Calculated properties

| crystal | space group | method | mean bond length at the As site for 12-fold coordination [Å] |
|---|---|---|---|
| Ti15In6Bi2As | Fmmm | r²SCAN | 2.850 |